r2SCAN ΔSCF on r2SCAN+rVV10 geometries gives a surface Hf atom (bonded to 6 O, and to N of the adsorbate; 1.0 Å below the adsorbate-free surface's top heavy atom; one of 2 alike) beside intact adsorbed SiH(NMe2)3 on bare monoclinic HfO2(-111) (coverage 0.76 per nm²) (remark: its lab check passed, but had no case like this; less sure for a transition metal in a compound) a core-level Hf 4f7/2 binding-energy shift (relative to the substrate's own line) of 0.04 eV, an initial-state part of the Hf 4f7/2 shift (relative to the substrate's own line) of 0.01 eV and a final-state (screening) part of the Hf 4f7/2 shift (relative to the substrate's own line) of 0.03 eV.